First-principles data

When IrGe (Pnma) is calculated with DFT-r2SCAN, the average linear thermal expansion coefficient at 300 K is 8.5 10⁻⁶/K, the average linear thermal expansion coefficient between 300 and 1000 K is 8.9 10⁻⁶/K, the fully quasi-harmonic thermal expansion coefficient at 300 K is 9.0 10⁻⁶/K, the Gruneisen constant at 300 K is 1.76, the (∂P/∂T)_V at 300 K is 4.5 MPa/K and the ΔV_ZP/V_static is 0.32 % of volume.
When Tb2OSeF2 (P6_3/m) (300 K) is calculated with DFT-r2SCAN, the lattice thermal conductivity along the a axis within a single 100 nm grain is 1.4 W/mK, the grain-interior phonon thermal conductivity parallel to b at 100 nm grain size is 1.4 W/mK and the intragrain lattice thermal conductivity along c for a grain size of 100 nm is 4.8 W/mK.
When electron transport in B1 PbTe is calculated with HSE06+SOC, the highest power factor normalised by the relaxation time at 300 K is 5.1 ×10¹⁰ W/(m K² s), the highest power factor normalised by the relaxation time at 600 K is 22 ×10¹⁰ W/(m K² s) and the highest power factor normalised by the relaxation time at 900 K is 51 ×10¹⁰ W/(m K² s).
When monoclinic Cs2CdI4 (P2_1/m) is calculated with r2SCAN+rVV10 and r2SCAN, the centre of the most intense infrared absorption band is 146 cm-1, the integrated IR intensity (strongest peak) is 52.0 km/mol, the infrared intensity sum is 290 km/mol and the maximum polar LO phonon wavenumber is 168 cm-1.